Calculated properties

Q: What does one-shot HSE06 on r2SCAN+rVV10 orbitals and geometries give for a free-standing (110) film of 7 cation layers cut from polar orthorhombic (Pca21) HfO2 (polar axis c, bare) (remark: not checked against measurements)?
A: The γ$_{surf}$ (mean of both faces) is 1.75 J/m2, the relative energy with the bulk monoclinic (P21/c) phase set to zero is 642.4 meV per cation and the energy of the parent bulk crystal relative to the bulk monoclinic (P21/c) phase is 71.9 meV per cation.

Q: What does HSE06 on r2SCAN+rVV10 geometries give for a freestanding Hf$_{0.5}$Zr$_{0.5}$O$_2$ membrane with (001) faces and 6 cation layers, derived from the monoclinic P21/c polymorph (Hf and Zr in alternate planes, with 4 H2O taken up on each face per 27 Å² cell) (remark: the same calculation in r2SCAN+rVV10 missed its lab check)?
A: The γ$_{surf}$ (mean of both faces, relative to the crystal and free H2O at 0 K) is -0.59 J/m2 and the integral adsorption energy per H$_2$O, starting from the uncovered film (negative for exothermic uptake) is -0.885 eV.

Q: What does r2SCAN+rVV10 give for a slab model of the tetragonal ZrO$_2$ (110) surface (P42/nmc, free-standing, 4 cation layers) (indexed on a 3.6 × 3.6 × 5.2 Å cell, with 2 H2O taken up on each face per 26 Å² cell) (remark: this method missed its lab check)?
A: The γ$_{surf}$ (mean of both faces, relative to the crystal and free H2O at 0 K) is -0.23 J/m2.

Task: estimate the RPBE//rev-vdW-DF2 result for the (10$\bar{1}$0) surface plane of hexagonal Ti$_5$Si$_3$ (P6$_3$/mcm, no. 193) (outer planes as cut: Si2/Si2/Ti2/Ti2 at depths of 0.0/1.4/1.8/2.3 Å) (remark: not checked against measurements).
Answer: γ$_{surf}$ (at mid-range chemical potentials) 3.34 J/m2

Task: estimate the PBEsol on r2SCAN+rVV10 geometries result for a free-standing (110) film of 5 cation layers cut from zinc blende (F-43m) GaN (indexed on a 4.5 × 4.5 × 4.5 Å cell, bare) (remark: not checked against measurements).
Answer: γ$_{surf}$ (mean of both faces) 1.94 J/m2, energy relative to bulk wurtzite (P63mc) 707.1 meV per cation, energy of the crystal that it was cut from relative to the bulk wurtzite (P63mc) phase 11.9 meV per cation and magnitude of the vacuum potential step across the slab 0.00 eV

Task: estimate the r2SCAN on r2SCAN+rVV10 geometries result for an isolated slab of 6 cation layers cleaved from bulk brookite TiO$_2$ parallel to (100) (indexed on a 9.2 × 5.4 × 5.1 Å cell, in-plane lattice relaxed, with areas as cut, bare) (remark: not checked against measurements).
Answer: γ$_{surf}$ (mean of both faces) 1.07 J/m2 and magnitude of the vacuum potential step across the slab 0.00 eV

Task: estimate the PBEsol on r2SCAN+rVV10 geometries result for a substrate-free film of 10 cation planes cut parallel to (110) from a halite-type MgO crystal (Fm-3m) (2×2 cell, with 2 × (O added as a peroxide) on each face per 50 Å² cell) (remark: not checked against measurements).
Answer: γ$_{surf}$ (mean of both faces, relative to the crystal and free O2 at 0 K) 2.12 J/m2, energy relative to the bulk rock salt (Fm-3m) phase and free O2 at 0 K 327.7 meV per cation, oxygen adsorption energy E$_{ads}$ per adatom in the peroxo configuration, with respect to the clean film and O$_2$ (exothermic if negative) -0.382 eV and magnitude of the vacuum potential step across the slab 0.00 eV

Q: What does r2SCAN+rVV10 give for free-standing SnO$_2$ in the rutile structure (P42/mnm, (100) slab, thickness = 6 cation layers) (2×1 cell, with 2 HCl taken up on each face per 30 Å² cell) (remark: not checked against measurements)?
A: The γ$_{surf}$ (mean of both faces, relative to the crystal and free HCl at 0 K) is -0.35 J/m2, the energy relative to bulk rutile (P42/mnm) and isolated HCl at 0 K is -110.9 meV per cation and the integral adsorption energy per HCl, starting from the uncovered film (negative for exothermic uptake) is -1.928 eV.